a 6-layer stack of BN in Ab Bc Ab Bc Ab Bc stacking, sites lettered from the bottom, anions in capitals by r²SCAN+rVV10 (remark: not checked against measurements) -> binding energy per pair of adjacent layers 21.72 meV/Å²
5-layer stack of MoS2 in AbA BcB CbC BaB AcA stacking, sites lettered from the bottom, anions in capitals by r²SCAN+rVV10 (remark: not checked against measurements) -> binding energy per pair of adjacent layers 22.19 meV/Å², potential step (top vacuum minus bottom vacuum) -167.9 mV, out-of-plane polarization P_2D (positive upward) -1.487 pC/m
4L WS$_{2}$ (AbA/BcB/CbC/AcA), sites lettered from the bottom, anions in capitals by r²SCAN+rVV10 (remark: not checked against measurements) -> binding energy per pair of adjacent layers 22.34 meV/Å², potential step (top vacuum minus bottom vacuum) 0.0 mV, out-of-plane polarization P_2D (positive upward) 0.000 pC/m